Ga replacing Ge in IrPdGe [P4/nmm, tetragonal] (1/8 substitution) was studied in PBE, where its substitution energy equals 0.21 eV.
Ni substituting for Ti in BaSrTiSnO6 [I-4] (1 in 4) was studied in PW91 (remark: doubtful: it includes the strain energy of another functional's geometry), where its substitution energy equals 9.02 eV.
Within rSCAN, Ti replacing Sn in vacancy-ordered double perovskite Cs2SnI6 (1/4 substitution) (remark: doubtful: it includes the strain energy of another functional's geometry) is found to have a substitution energy of -2.32 eV.
Within PBE+D3(BJ), Bi substituting for Sn (site 2 of 2) in HfTiSn2S8 [P1] (1 in 4) is found to have a substitution energy of 0.85 eV.
Mo replacing Ti in TiHfCN [I-4m2, tetragonal] (1/8 substitution) was studied in PET-OMAD-S (machine-learned potential), where its substitution energy equals 2.42 eV.
Within PET-OMAD-S (machine-learned potential), P replacing S in 1T-PtSSe (1/9 substitution) (remark: doubtful: it includes the strain energy of another functional's geometry) is found to have a substitution energy of 0.16 eV.
Within r²SCAN, I replacing Te (next to 2 Ga) in AlGaS2Te [Imm2, orthorhombic] (1/6 substitution) is found to have a substitution energy of 1.13 eV.
Within PBEsol, P substituting for N (site 2 of 2) in Hf5C2N3 [C2/m] (1 in 9) (remark: doubtful: it includes the strain energy of another functional's geometry) is found to have a substitution energy of 3.38 eV.
Within LDA, Ga replacing Si (site 2 of 4) in ordered Si0.5Ge0.5 [Cm, monoclinic] (1/16 substitution) (remark: doubtful: it includes the strain energy of another functional's geometry) is found to have a substitution energy of 0.38 eV.
Within r²SCAN, In replacing Mg (site 1 of 2) in MgS [P63mc, hexagonal] (1/16 substitution) is found to have a substitution energy of 3.14 eV.
Within PBEsol, Pb substituting for Ga in FeGa [Pm-3m] (1 in 16) is found to have a substitution energy of 2.41 eV.
N replacing O (next to 1 Co, 1 Pt and 2 Zn) in Pt2ZnCoO4 [P2/m, monoclinic] (1/16 substitution) was studied in WC (remark: doubtful: it includes the strain energy of another functional's geometry), where its substitution energy equals 2.41 eV.
As replacing S in Cd3S2Se [P-3m1, trigonal] (1/8 substitution) was studied in LDA (remark: doubtful: it includes the strain energy of another functional's geometry), where its substitution energy equals 1.92 eV.
Within PET-MAD-S 1.6 (machine-learned potential), Al replacing Sc (site 1 of 3) in YSc5N6 [P2/m, monoclinic] (1/10 substitution) is found to have a substitution energy of 2.29 eV.
A substitutional In dopant in gray antimony (Sb) (1/32 substitution) was studied in PET-MAD-S 1.6 (machine-learned potential), where its substitution energy equals -0.02 eV.
Bi replacing Sn (next to 6 Au) in AuCuSn2 [P-6m2, hexagonal] (1/16 substitution) was studied in rev-vdW-DF2 (remark: doubtful: it includes the strain energy of another functional's geometry), where its substitution energy equals 0.38 eV.